Computed values

1. InGaAlAs₃ [#44]: PET-OMAD-S (machine-learned potential) bulk modulus 61 GPa